Within r2SCAN, ScTiBN (Cmcm, #63) is found to have a V/N of 11.1 Å³ per atom.

Within r2SCAN, Au3Zn (P4/mbm, #127) (remark: metallic, and in good metals electrons carry most of the heat) is found to have a Debye average elastic wave velocity (vm) of 1.22 km s⁻¹, a highest acoustic velocity v_max over all propagation directions of 3.57 km s⁻¹, a minimum sound velocity over all directions of 0.86 km s⁻¹, a polycrystalline acoustic impedance of 51.5 MRayl and a Cahill minimum thermal conductivity κ_min at 300 K of 0.44 W/mK.

Within PBE, Sc3Be3Si2B (P-62m) is found to have a V/N of 13.7 Å³ per atom.

Within r2SCAN, Nb3Ni12Rh8B6 (Fm-3m) (remark: the magnetic order is undecided) is found to have a magnetization M of 0.12 μB per atom.